Computed values

Calculations on the entrance-channel complex of the gas-phase TiHI₃ + AlH₃ → TiH₂I₂ + AlH₂I exchange reaction (singlet spin state) with ωB97X-D3(BJ) yield a Ti-I bond length (bond that breaks during the reaction) of 2.53 Å, a Mayer bond order (MBO) of the Ti–I bond cleaved during the reaction of 1.30, an Al-H bond length (bond that breaks during the reaction) of 1.67 Å, a Mayer bond order (MBO) of the Al–H bond cleaved during the reaction of 0.57, a titanium–hydrogen distance for the bond that the reaction forms of 1.90 Å and a MBO(Ti–H) for the bond formed during the reaction of 0.39.